| Compound | Symmetry | Functional | Result |
|---|---|---|---|
| VFeRuIr | Pmmm | r²SCAN+SOC | m_orb(Fe) for M ∥ a 0.041 μB |
| MnNi4Pt | Cmmm, #65 | r²SCAN+SOC | m_orb(Mn) for M ∥ b 0.028 μB; m_orb(Pt) for M ∥ b 0.034 μB; m_orb(Mn) for M ∥ a 0.023 μB; m_orb(Pt) for M ∥ a 0.073 μB |
| Ca3Ni6PdPt2 | R-3m, #166 | r²SCAN+SOC | m_orb(Ni) for M ∥ a 0.032 μB; m_orb(Pt) for M ∥ a 0.059 μB |
| YNbFe10 | Pmmm, #47 | r²SCAN+SOC | local orbital moment on Y for spin quantisation along the c axis -0.004 μB |
| ScCo2NiC | P4/mmm, #123 | r²SCAN+SOC | local orbital moment on Sc for spin quantisation along the c axis -0.008 μB; local orbital moment on Co for spin quantisation along the c axis 0.030 μB; m_orb(Sc) for M ∥ a -0.010 μB |
| Ba3Fe2O5Te | P4/mmm, #123 | r²SCAN+SOC | local orbital moment on Fe for spin quantisation along the c axis 0.020 μB; m_orb(Fe) for M ∥ a 0.022 μB |
| Y2Fe5Co12 | R-3m | r²SCAN+SOC | local orbital moment on Y for spin quantisation along the c axis -0.024 μB; m_orb(Y) for M ∥ a -0.021 μB |
| Co2Ni2Pt3 | C2/m | r²SCAN+SOC | cobalt orbital moment m_orb for the [0.11 0 1] spin direction 0.077 μB; nickel orbital moment m_orb for the [0.11 0 1] spin direction 0.035 μB; m_orb(Co) for M ∥ b 0.061 μB; m_orb(Ni) for M ∥ b 0.020 μB |
| V4MnFe | C2/m, #12 | r²SCAN+SOC | manganese orbital moment m_orb for the [−0.03 0 1] spin direction 0.007 μB; iron orbital moment m_orb for the [−0.03 0 1] spin direction 0.037 μB; manganese orbital moment m_orb for the [1 0 0.56] spin direction 0.009 μB; iron orbital moment m_orb for the [1 0 0.56] spin direction 0.037 μB |
| MnGaAlSe4 | I-4, #82 | r²SCAN+SOC | manganese orbital moment m_orb for the [0.03 0.21 1] spin direction 0.013 μB; manganese orbital moment m_orb for the [1 0.18 −0.02] spin direction 0.011 μB |
| MnV2Te4 | C2/m | r²SCAN+SOC | manganese orbital moment m_orb for the [−0.06 0 1] spin direction 0.040 μB; vanadium orbital moment m_orb for the [−0.06 0 1] spin direction -0.005 μB; m_orb(Mn) for M ∥ b 0.036 μB |
| MnCo5 | C2/m | r²SCAN+SOC | m_orb(Mn) for M ∥ b 0.020 μB; manganese orbital moment m_orb for the [0.20 0 1] spin direction 0.016 μB |